Calculated properties

- InGaAlTe$_{4}$ [I$\bar{4}$]: PBEsol (remark: doubtful: the cell and its end members may not have kept one structure) energy of mixing from In2AlTe4 and Ga2AlTe4 in the I-42m structure -4.997 meV/atom